DFT results

Q: What does PET-OMat-S+D3(BJ) (machine-learned potential) give for a N(C) center in hexagonal YAlCO (P6_3mc) (on 1 of 8 sublattice sites)?
A: The ΔE_sub is -1.69 eV.

Q: What does r2SCAN meta-GGA give for a Hf(Sc) center in tetragonal Sc2PdAu (P4/mmm) (on 1 of 16 sublattice sites)?
A: The ΔE_sub is 0.73 eV.

Q: What does r2SCAN+D3(BJ) give for a Zn(Au) center (site 2 of 2) in tetragonal Sc5ZrAu4 (P4/mmm) (on 1 of 16 sublattice sites)?
A: The ΔE_sub is 0.84 eV.

Task: estimate the AM05 result for a Te(Si) center in andalusite (Al2SiO5) (on 1 of 4 sublattice sites) (remark: doubtful: it includes the strain energy of another functional's geometry).
Answer: ΔE_sub 7.56 eV

Q: What does PET-OMAD-S (machine-learned potential) give for a P(As) center in orthorhombic Co4AsSb3 (Pmm2) (on 1 of 4 sublattice sites)?
A: The ΔE_sub is -0.35 eV.

Task: estimate the r2SCAN+D3(BJ) result for a P(O) center in infinite-layer CaCuO2 (on 1 of 16 sublattice sites).
Answer: ΔE_sub 6.10 eV

Q: What does PET-OMat-S (machine-learned potential) give for a Ge(Al) center (12-fold site) in tetragonal Mn3CoAl4 (P4/mmm) (on 1 of 16 sublattice sites)?
A: The ΔE_sub is 0.46 eV.

Q: What does GGA-PBEsol give for a Si(Ga) center (site 4 of 7) in trigonal Ga7AlN6As2 (P3m1) (on 1 of 21 sublattice sites)?
A: The ΔE_sub is 0.27 eV.

Q: What does r2SCAN+rVV10 give for a Co(Cu) center in hexagonal La5CuBi3 (P6_3/mcm) (on 1 of 4 sublattice sites) (remark: doubtful: the cells may be in different spin or electronic states, so their differences needn't come from the stated change)?
A: The ΔE_sub is 0.18 eV.

Task: estimate the HSE06 hybrid DFT result for a Pb(Zr) center in trigonal ZrTi2N3 (P-3m1) (on 1 of 8 sublattice sites).
Answer: ΔE_sub 8.11 eV

Task: estimate the r2SCAN meta-GGA result for an Al(Ge) center (next to 2 Ge and 2 Si) in rhombohedral SiGe (R3) (on 1 of 16 sublattice sites).
Answer: ΔE_sub 0.14 eV

Task: estimate the rev-vdW-DF2 result for a Bi(Te) center (site 2 of 3) in trigonal Hf2NbS3Te3 (P3m1) (on 1 of 12 sublattice sites) (remark: doubtful: it includes the strain energy of another functional's geometry).
Answer: ΔE_sub 1.29 eV

Q: What does r2SCAN meta-GGA give for Ir substituting for Ge in Bi2Ge3O9 (P63/m) (1 in 6) (remark: doubtful: two programs disagree under PBEsol)?
A: The ΔE_sub is 5.02 eV.

Task: estimate the HSE06 hybrid DFT result for an Au(Pd) center (site 2 of 3) in rhombohedral Lu3Pd4 (R-3) (on 1 of 16 sublattice sites).
Answer: ΔE_sub 0.58 eV

Q: What does r2SCAN meta-GGA give for a Fe(Co) center (site 1 of 8) in monoclinic NbVCo2Ge2 (Pm) (on 1 of 16 sublattice sites)?
A: The ΔE_sub is 1.20 eV.

Task: estimate the r2SCAN+SOC result for a vanadium dopant on a Nb site in tetragonal Ti2NbZn (P4/mmm) (on 1 of 8 sublattice sites) (remark: doubtful: it includes the strain energy of another functional's geometry).
Answer: ΔE_sub 0.29 eV